Calculated properties

compound	symmetry	system	functional	remark	result
SnSi₂Ge₃	I4̄m2, tetragonal	neutral silicon vacancy, 30-atom supercell, referenced to the pure elements	r2SCAN	doubtful: it includes the strain energy of another functional's geometry	energy of formation 2.83 eV
Li₄SrSe₂Br₂	P4/mmm, tetragonal	antimony atom occupying a selenium lattice site, sublattice concentration 1/8	LDA	doubtful: it includes the strain energy of another functional's geometry	energy of substitution 3.46 eV